Simulation summary

According to optB86b-vdW, a parallel bilayer of WGe2N4 in AbBcBbA AbBcBbA stacking (sites labeled bottom to top, uppercase for anions and lowercase for cations) (remark: not checked against measurements) has an energy relative to AbBcBbA BcCaCcB stacking of 69.98 meV per unit cell and an interlayer spacing between the facing atomic planes of 3.434 Å. According to HSE06-D3(BJ) on r2SCAN+rVV10 geometries, the halfway point between AbBcBbA BcCaCcB and AbBcBbA CaAbAaC stacking in a parallel bilayer of MoSi2N4 (anion sites in capitals, lowest plane first, at a biaxial strain of -2%) (remark: not checked against measurements; sensitive to the layer spacing, which this method didn't relax) has an energy relative to AbBcBbA BcCaCcB stacking of 15.07 meV per unit cell. At the HSE06-D3(BJ) on r2SCAN+rVV10 geometries level, a bilayer of MoSiGeN4 (N-Si-N-Mo-N-Ge-N from the bottom) in AbBcBbA AbBcBbA stacking (sites labeled bottom to top, uppercase for anions and lowercase for cations) (remark: not checked against measurements; sensitive to the layer spacing, which this method didn't relax) shows an energy relative to AbBcBbA BcCaCcB stacking of 91.43 meV per unit cell.